DFT results

NpCs₅O₅ in C2/m by r2SCAN+rVV10 -> electronic density of states N(EF) with SO coupling 0.05 per eV per atom